DFT results

HSE06@PBE predicts that the (11-20) surface of 2H-SiC [P63mc] (4.6 Å film, hydrogen-capped) has an IP of 6.17 eV.

PBEsol predicts that Sc6InGaN8 [Immm] (remark: doubtful: it includes the strain energy of another functional's geometry) has a mixing energy relative to Sc3InN4 and Sc3GaN4 in the Cmmm structure of 7.187 meV atom⁻¹.

PBE predicts that an Al atom occupying an In lattice site in Sc3InN4 [C2/m, no. 12] (substitution level 1/6) has a lattice parameter along the a axis of 13.99 Å, a length of lattice vector b of 3.219 Å, a cell parameter along the c axis of 10.59 Å, an average nearest-neighbor distance at the 6-coordinate dopant site of 2.180 Å and a change in cell volume per atom of -1.494 %.

PBEsol gives a neutral Al-site vacancy (site 1 of 2) in CuAgAl2Se4 [I-4, no. 82] (32-atom cell, chemical potentials of the pure elements) a defect formation enthalpy ΔH_f of 3.47 eV.